Calculated properties

We ran LAK on r2SCAN geometries on an In atom (bonded to 5 O at 2.10 to 2.23 Å) in amorphous indium zinc oxide with an atomic In:Zn ratio of 2:1 (defect-free, quenched sample 8) (remark: such values missed their lab check, which had only other elements; a learned potential made the glass) and found that its C_Q(¹¹⁵In) is 276 MHz.
When gaseous COF2 (name: carbonyl fluoride) is calculated with binary-encounter-Bethe (BEB) theory on G0W0 levels//ωB97X-D3(BJ) (remark: this method missed its lab check), the maximum total electron-impact ionization cross section is 5.10 Å².